DFT (PBEsol) run on InAlP2 (space group P3m1, trigonal) finished: unit cell dimension a = 3.999 Å, unit cell dimension c = 6.587 Å, crystallographic density D_x = 3.708 g/cm³, average distance from each atom to its closest neighbor = 2.412 Å
DFT (PBEsol) run on Sn4SiGe3 (space group P3m1, trigonal), +3% isotropic strain within the (0001) plane finished: unit cell dimension a = 4.424 Å, unit cell dimension c = 13.85 Å, crystallographic density D_x = 5.097 g/cm³, average distance from each atom to its closest neighbor = 2.647 Å, d_min(Sn–first shell) = 2.600 Å, longest center-to-vertex distance in the Sn coordination polyhedron = 2.686 Å